Computed values

With HSE06 on r2SCAN+rVV10 geometries, we obtain for (Zn, Hf) co-doped layered hexagonal Al0.67Sc0.33N with 2.08% Zn and 2.08% Hf on the cation sites, layers held flat (stress-free, one quasi-random Al30Sc16HfZnN48 cell) (remark: not checked against measurements) a highest occupied level relative to that of the wurtzite phase, aligned at the anions of 0.98 eV and a CBM relative to wurtzite CBM (aligned at the anions) of -0.56 eV.
With HSE06 on r2SCAN+rVV10 geometries, we obtain for rock salt-type GaN:Mg,Mo (12.5% Mg, 4.17% Mo, relative to all cations) (stress-free, one quasi-random Ga40Mg6Mo2N48 cell) (remark: not checked against measurements) a highest occupied level relative to that of the wurtzite phase, aligned at the anions of -0.08 eV and a CBM relative to wurtzite CBM (aligned at the anions) of 0.00 eV.
With HSE06 on r2SCAN+rVV10 geometries, we obtain for zinc blende GaN with As on 2.08% of the anion sites (stress-free, Ga48N47As cell) (remark: not checked against measurements) a highest occupied level relative to that of the wurtzite phase, aligned at the anions of -0.17 eV and a CBM relative to wurtzite CBM (aligned at the anions) of -0.20 eV.
Calculations on rock salt-type AlN:Ca,Ge (16.7% Ca, 16.7% Ge, relative to all cations) (stress-free, one quasi-random Al32Ca8Ge8N48 cell) with HSE06 on r2SCAN+rVV10 geometries (remark: not checked against measurements) yield a highest occupied level relative to that of the wurtzite phase, aligned at the anions of 0.19 eV and a CBM relative to wurtzite CBM (aligned at the anions) of 0.38 eV.